Simulation summary

## HfV3O8 in Immm
GGA-PBEsol results
electronic DOS in a window of about ±0.4 eV centered on the Fermi energy: 0.463 states/eV per atom
spin polarization around the Fermi energy: 87.70 %
G$_{Hill}$: 108.6 GPa
Young's modulus (Voigt–Reuss–Hill average): 282.6 GPa
max. Γ phonon freq. (computed cell): 749.4 cm-1
maximum spin magnetic moment on a single atom: 0.888 μB